ScFe6Sn6 (P6/mmm) | PBE | magnetic moment 0.96 μB/atom
Fe3PtB4 (Imm2) | PBEsol | formation energy -0.28 eV/atom
InBPAs (Pmm2) | PBEsol | transverse speed of sound in a polycrystal 2.866 km/s | elastic Debye temperature 358.8 K
YInGaN3 (C2/m) | PBE | volume 12.9 Å³/atom
Mg6SSe3Te2 (P3m1) | PET-OMat-S+D3(BJ) (machine-learned potential) (remark: without LO-TO splitting) | highest zone-center phonon 381 cm-1
Mg2Ag3Zn (R-3m) | MACE-MPA-0 (machine-learned potential) | elastic constant C44 24.80 GPa
α-SnO (P4/nmm) | PBEsol+D3(BJ) | density of states within about 0.2 eV of the Fermi level 0.041 states/eV per atom
Cu2ScAlO4 (P-3m1) | WC (remark: doubtful) | hole mass (harmonic mean over directions) 1.476 m_e
Sb2SSeTe (R3m) | PBE+D3(BJ) | lattice constant a 4.058 Å | lattice constant c 28.23 Å | density 5.965 g/cm³ | mean distance to the nearest neighbour 2.870 Å | shortest distance from Te to its first shell of neighbours 2.952 Å | longest distance from Te to its first shell of neighbours 2.952 Å
TaNb2P3 (Cm) | PBE | formation energy -1.03 eV/atom
V2Ni3C6 (Cmmm) | PBE | lattice constant a 6.474 Å | lattice constant b 7.586 Å | lattice constant c 4.002 Å
CaPd2PAs (P4mm) | PBE | formation energy -0.76 eV/atom
WAsI (P-6m2) | LDA (remark: doubtful: it includes the strain energy of another functional's geometry) | formation energy 0.23 eV/atom
SiGe7 (Pmm2) | PBE | volume 23.3 Å³/atom
ZrHf3Si4 (Pmm2), at 12 GPa | r2SCAN | theoretical band gap 0.00 eV
Sr2HfSnO6 (P4/mmm) | PBE | theoretical smallest direct gap 3.170 eV